Calculated properties

DFT-PBEsol run on WCu [P-1, no. 2] finished: formation energy = 0.38 eV/atom
DSH run on In3Ga4P6As [R3m, no. 160], (0001) in-plane biaxial strain of +3%, no out-of-plane cell relaxation finished: calculated smallest direct gap = 1.241 eV
DFT-PBEsol run on CaAl2O4 [P21/m], -1.6% biaxial strain in the (001) plane finished: lowest optical phonon at the zone centre (negative if imaginary) = 162.6 cm⁻¹
evGW@r2SCAN run on Hg2SnGeP4 [I-4, no. 82] finished: calculated smallest direct gap = 0.504 eV